Formula, System, Theory, Remark, Shortest S-Si distance [Å], Shortest S-Ti distance [Å], Bader charge of the S solute [e], "Expansion normal to the boundary, relative to the clean one [Å]"
S substituting for Ti at the (101) twin boundary in C54 TiSi2, "2.49 solute atoms per nm², with a the shortest axis and c the longest", r²SCAN, the solute changed the boundary's structure, 2.23, 2.57, -1.37, 0.13